HfAu$_4$ (I4/m, no. 87); PBEsol; elastic constant C33: 209.8 GPa; elastic constant C44: 73.96 GPa; Poisson's ratio (Hill average): 0.378; longitudinal speed of sound in a polycrystal: 3.600 km/s; transverse speed of sound in a polycrystal: 1.593 km/s; elastic Debye temperature: 206.6 K
Na$_5$InO$_4$ (C2/m, no. 12); r2SCAN; mean electronic relative permittivity: 3.190; long-wavelength refractive index (mean over directions): 1.786
Ga4C3 (R-3m); GW (G0W0 from r2SCAN); calculated band gap: 0.98 eV
NaMoCl$_6$ (R-3, no. 148); PBEsol; energy of formation: -1.11 eV per atom
LT-TiPtGe, +2% [111] uniaxial strain; HSE06; calculated band gap: 1.55 eV
CoNbO$_3$ (R-3, no. 148); PBEsol; lowest optical phonon at the zone centre (negative if imaginary): 130.9 cm⁻¹
ordered In$_{0.5}$Ga$_{0.5}$S (C2/c, no. 15); r2SCAN; hole mass (harmonic mean over directions): 0.635 m_e; shear modulus (Hill average): 10.25 GPa; Young's modulus (Hill average): 26.59 GPa; highest zone-centre vibration of the computed cell: 385.4 cm⁻¹; Poisson's ratio (Hill average): 0.297; longitudinal speed of sound in a polycrystal: 2.922 km/s
YAgSSe (P2$_1$, no. 4); r2SCAN+D3(BJ)-ATM; volume: 22.9 Å³ per atom
MgLuCu$_3$Ag (R3m, no. 160), fixed MgScCu$_3$Ag cell; PBEsol (remark: without LO-TO splitting); top optical phonon: 300 cm⁻¹
Mg2Zn3Se5 (R3m); AM05; calculated smallest direct gap: 1.560 eV
BaTlO$_6$I (P312, no. 149); PBEsol (remark: doubtful); hole mass (harmonic mean over directions): 5.334 m_e
In4SnGeS2 (I-4); OFR2; energy of formation: -0.28 eV per atom
LiAuP$_2$ (Cm, no. 8); PBEsol; bulk modulus: 36 GPa
zinc hexafluorotitanate (R-3, no. 148); HSE06; calculated band gap: 6.54 eV
InAl2Ga2As5 (Imm2); PET-MAD-S 1.6 (machine-learned potential); volume: 23.9 Å³ per atom
Ta$_4$W$_3$ (P6/mmm, no. 191); PBEsol; bulk modulus: 244 GPa
MgCdZn$_4$Se$_2$Te$_4$ (C222, no. 21), sheared by +2.4% between the [100] and [010] axes; r2SCAN; lowest optical phonon at the zone centre (negative if imaginary): 43.10 cm⁻¹; mean electronic relative permittivity: 6.889; long-wavelength refractive index (mean over directions): 2.625
1T-hafnium diselenide, -1.6% [1-100] uniaxial strain; vdW-DF3-opt1 (remark: without LO-TO splitting); top optical phonon: 219 cm⁻¹
ordered Mg$_{0.5}$Hg$_{0.5}$PbP$_2$ (I-4, no. 82); HISS+SOC; calculated band gap: 0.68 eV
Y$_2$Co$_2$Cu (Immm, no. 71), fixed Y$_2$Ir$_2$Cu cell; AM05; net moment: 0.07 μB per atom
Ti$_2$Co$_3$Al (R-3m, no. 166); r2SCAN; density of states within about 0.2 eV of the Fermi level: 0.847 states/eV per atom
HfTi$_2$N (Cmmm, no. 65); BLYP; volume: 15.4 Å³ per atom
ordered GaP$_{0.2}$Sb$_{0.8}$ (Cm, no. 8); r2SCAN; mean electron mass: 0.04 electron masses
SrCaPt2Ga (Imm2); PBEsol; energy of formation: -0.86 eV per atom
LaRu$_2$SiAs (I4mm, no. 107), biaxial ε$_∥$ = -0.5%, (001) plane; r2SCAN; lowest optical phonon at the zone centre (negative if imaginary): 116.0 cm⁻¹
RuPtCuAl$_3$ (Amm2, no. 38); PBEsol; resistivity at 300 K: 32.9 μΩ cm
Ti$_3$Ir$_2$Pt (P4/mmm, no. 123), biaxial ε$_∥$ = +1.2%, (001) plane; LDA; volume: 14.6 Å³ per atom
Rh$_2$CuInB (P4/mmm, no. 123); OFR2; volume: 13.4 Å³ per atom
hexabromodisilane (R-3, no. 148); SevenNet-l3i5+D3(BJ) (machine-learned potential) (remark: without LO-TO splitting); top optical phonon: 537 cm⁻¹
ordered Hg$_{0.4}$Zn$_{0.6}$S$_{0.4}$Te$_{0.6}$ (R3m, no. 160), sheared by +1.5% between the [1-100] and [11-20] axes; PBEsol (remark: without LO-TO splitting); top optical phonon: 308 cm⁻¹
ordered Sr$_2$TeBr$_{0.5}$Cl$_{1.5}$ (Cm, no. 8); r2SCAN; static permittivity: 8.8
PbZnSn2Sb4 (I-4), at 4.5 GPa; r2SCAN; density of states within about 0.2 eV of the Fermi level: 0.457 states/eV per atom